First-principles data

compound	case	method	remark	result
La_Si in the a-HfO$_2$/a-SiO$_2$ stack between TiN(001) contacts with 1.7 excess O per nm²	9.6 Å from the electrode's outer plane at interface 2 (with the amorphous SiO2) and 1.2 Å from the boundary between the oxides, in the amorphous SiO2, at a site bonded to 4 O, 8.6×10¹³ per cm²	r2SCAN	one site in one model; the defect moves or rebonds away from this site; includes a wider rearrangement of the stack; a lone defect's would differ; not checked against measurements	formation energy at the electrode's Fermi level (against double hcp La and Si) -2.68 eV
bond cleavage in MoO$_2$Br$_2$* forming MoOBr$_2$* + O* on Si-terminated tetragonal MoSi$_2$(112) after preadsorption of 12.1 O atoms nm⁻²	lateral cell area: 1.24 nm²	rev-vdW-DF2	this method missed its lab check on clean surfaces' barriers; the surface itself rearranges; the layer rearranges into a higher form than its reference, and a lower one may exist; it may split as it lands; the layer has a lower arrangement that the search missed; may include a further rebuilding of the surface; only an estimate, as no saddle converged	intrinsic activation energy of the surface step, from the adsorbed reactant 0.84 eV
trisilylamine adsorbed on bare wurtzite ZnO(10-10)	molecularly adsorbed at 0.75 per nm²	r2SCAN+rVV10	at best metastable, as a reacted form is lower in r2SCAN+rVV10	surface deformation energy 0.15 eV; E(adsorbate in adsorbed geometry) − E(relaxed free adsorbate) 0.25 eV; adsorbate-surface interaction energy E$_{int}$ at the adsorbed geometry -1.72 eV; non-local van der Waals contribution to the adsorption energy -0.49 eV
reaction Al(C2H5)2(hfac)* → Al(C2H5)2* + hfac* on Al/Cu-terminated η2-CuAl(001) (axes b < c < a)	hfac: hexafluoroacetylacetonate	optB88-vdW//rev-vdW-DF2	this method puts whole depositions too far uphill	reaction energy relative to isolated adsorbed species, without coadsorbate interactions 0.78 eV
Ga$_2$O$_3$ with an amorphous structure	H atom (of a hydroxyl; nearest O at 0.979 and 1.84 Å; its O has Ga at 1.88 Å (which has 4 O), Ga at 1.93 Å (5 O)) at an O vacancy holding two H (charge +2; as one H on metal and a hydroxyl; the missing O was bonded to 3 Ga; nearest metals Ga at 1.9 Å, Ga at 2.3 Å, Ga at 2.5 Å, Ga at 2.7 Å and Ga at 2.9 Å)	r2SCAN	such values missed their lab check, which had only other elements; a learned potential made the glass	²H quadrupole coupling constant C_Q 0.247 MHz; asymmetry η$_Q$ of the quadrupole coupling tensor 0.10
Cl loss from SiCl$_2$N(C(CH$_3$)(NCH$_3$))(CH$_3$)* to give SiClN(C(CH$_3$)(NCH$_3$))(CH$_3$)* + Cl* on the Co/Si-terminated (110) facet of CoSi$_2$	-	rev-vdW-DF2	-	breaking Si-Cl bond distance at the TS 2.24 Å; rigid-slab imaginary frequency at the first-order saddle point, given as a positive number 5 cm-1; q$_{Bader}$(ads) at the TS -1.33 e; ZPVE correction to the forward barrier height -0.03 eV
B penetration into Rh(110)	from the most stable adsorbed state of B to its most stable absorbed state at depth ≤ 2.15 Å, at 1.6 atoms/nm²	r2SCAN+rVV10 on rescaled rev-vdW-DF2 geometries	not checked against measurements	overall barrier height excluding zero-point energy 0.69 eV
Si-I	(Ga$_\text{Si}$–B$_\text{Si}$) defect complex, overall spin moment 1 μB when the defect charge is -1, 0 μB when it is -2	HISS	the pair isn't bound at some charges; from an extrapolated curve; such barriers missed their lab check, and real ones can be far lower	classical activation energy for hole capture at charge -2, from the CC diagram 0.47 eV
OH-terminated m-HfO$_2$($\bar{1}$11) (terminal OH: 2.3 nm⁻², bridging OH: 2.3 nm⁻²)	C atom (bonded to 3 H and C; one of 4 alike) of intact adsorbed SiH2(NEt2)2, adsorbed at an areal density of 0.57/nm²	r2SCAN ΔSCF on r2SCAN+rVV10 geometries	its lab check passed, but had no case like this	C 1s binding energy (referenced to the vacuum level of the adsorbate-free surface, calibrated to one measured line) 289.48 eV
amorphous In2O3	In atom (bonded to 5 O; 2.94 Å from the defect) at an O vacancy (charge 0; the missing O was bonded to 4 In; nearest metals In at 1.8 Å, In at 1.9 Å, In at 2.2 Å, In at 2.9 Å and In at 3.5 Å)	r2SCAN	not checked against measurements; a learned potential made the glass; it may ionize in a larger cell; with the core hole its sign may differ	In 1s XPS binding energy shift (initial-state approximation) referenced to the mean of all In sites in the defect-free film 0.49 eV; defect-induced initial-state shift in the In 1s binding energy of the same atom 0.18 eV
bare amorphous Al2O3	Cl atom (bonded to Zr; 1.7 Å above the adsorbate-free surface's top heavy atom) of intact adsorbed ZrCl4, coverage 0.90 per nm²	r2SCAN ΔSCF on r2SCAN+rVV10 geometries	not checked against measurements; one small patch, and a learned potential made the glass; at best metastable, as a reacted form is lower	Cl 2p3/2 binding energy minus that of Cl bonded to Zr in gaseous ZrCl$_4$ -1.30 eV; Cl 2p3/2 CLS in the initial-state approximation, relative to Cl bonded to Zr in isolated ZrCl$_4$ molecules -0.40 eV; screening contribution to the Cl 2p3/2 binding energy shift with respect to Cl bound to Zr in gaseous ZrCl$_4$ -0.90 eV
(Ca, Zr) co-doped layered hexagonal GaN with 8.33% Ca and 8.33% Zr on the cation sites, layers held flat	+2% biaxial strain relative to the wurtzite phase's (0001) plane, one Ga$_{40}$Ca$_4$Zr$_4$N$_{48}$ SQS cell	r2SCAN+rVV10	not checked against measurements	ΔE vs. wurtzite film 343.2 meV per formula unit